DFT results

iridium (Fm-3m), (310) face, 15.8 Å slab, with a stepped cut in a cell of 7.19 × 7.19 Å at 115°, for the outermost Ir atom by DFT (r2SCAN) -> Bader charge -0.10 e, minimum Ir-Ir distance 2.559 angstrom